{"formula": "rhombohedral In2Al5As6Sb", "sg": "R3m", "case": "+0.75% uniaxial strain parallel to [1-100]", "xc": "r²SCAN", "average volume per atom [Å³ per atom]": 25.3}
{"formula": "trigonal HfTiSe2Te2", "sg": "P-3m1", "xc": "LDA (VWN)", "computed bandgap energy [eV]": 0.00}
{"formula": "rhombohedral Sc-Pt-In compound Sc4Pt3In", "sg": "R-3m", "xc": "r²SCAN", "average volume per atom [Å³ per atom]": 18.8}
{"formula": "tetragonal Sm-Pt-Zn compound SmPt2Zn2", "sg": "P4/mmm", "case": "biaxially strained by +0.8% in the (110) plane", "xc": "SevenNet-0 (machine-learned potential)", "remark": "doubtful: it relaxed to a cell whose proportions differ from the given one's by over 8%", "average volume per atom [Å³ per atom]": 19.2}
{"formula": "triclinic C18H4Cl4As4S4", "sg": "P-1", "xc": "rVV10", "softest optical mode frequency at q = 0 (negative if unstable) [1/cm]": 30.74}
{"formula": "rhombohedral Ag-Pd compound Ag6Pd", "sg": "R-3", "xc": "PBEsol", "remark": "without LO-TO splitting", "highest phonon wavenumber at q = 0 (without LO–TO splitting) [1/cm]": 173}
{"formula": "hexagonal Fe-Co-Pd compound FeCo4Pd", "sg": "P6/mmm", "xc": "PET-OMat-S (machine-learned potential)", "bulk modulus B0 [GPa]": 175}
{"formula": "orthorhombic Sc2O3 (scandium oxide)", "sg": "Pbca", "case": "biaxially strained by +3.6% in the (100) plane", "xc": "GW (G₀W₀@r²SCAN)", "computed minimum direct energy gap [eV]": 6.274, "measured": "unstrained Sc2O3 (cubic, Ia-3): band gap 6.0 eV"}
{"formula": "tetragonal MgPbP2 (magnesium lead phosphide)", "sg": "I-42d", "case": "+0.8% uniaxial strain parallel to [001]", "xc": "r²SCAN", "reciprocal of the direction-averaged inverse hole effective mass [m_e]": 0.206, "median energy of optical excitations [eV]": 3.139, "E(ε) − E(0) [meV atom⁻¹]": 0.229, "stress along the uniaxial loading direction (positive for tension) [GPa]": 0.360}
{"formula": "trigonal Co-Pt compound Co2Pt7", "sg": "P-31m", "xc": "EAM (force field)", "bulk modulus B0 [GPa]": 280}
{"formula": "triclinic Rb2Hg3Pb2S8 (rubidium mercury lead sulfide)", "sg": "P-1", "xc": "PET-MAD-S 1.6 (machine-learned potential)", "formation energy from the elements [eV per atom]": -0.50}
{"formula": "trigonal Ge2SnSSe2", "sg": "P-3m1", "xc": "mBEEF", "computed bandgap energy [eV]": 0.00}
{"formula": "SrCa3Po4", "sg": "Pm-3m", "case": "+0.5% biaxial strain in the (110) plane", "xc": "PBEsol", "reciprocal of the direction-averaged inverse hole effective mass [m_e]": 0.232, "median energy of optical excitations [eV]": 4.137, "E(ε) − E(0) [meV atom⁻¹]": 0.297, "average in-plane stress (σxx + σyy)/2 (tensile > 0) [GPa]": 0.333}
{"formula": "Sc3HfCo4", "sg": "Pmmm", "case": "+1.5% biaxial strain in the (001) plane", "xc": "PBEsol", "net magnetic moment μ [μB per atom]": 0.16}
{"formula": "orthorhombic ZnSnAsP", "sg": "I212121", "case": "+3.6% uniaxial strain parallel to [100]", "xc": "PBEsol", "average volume per atom [Å³ per atom]": 23.9}
{"formula": "orthorhombic In5GaAs3Sb3", "sg": "Pmm2", "case": "biaxially strained by +1.5% in the (100) plane", "xc": "r²SCAN", "average volume per atom [Å³ per atom]": 31.4}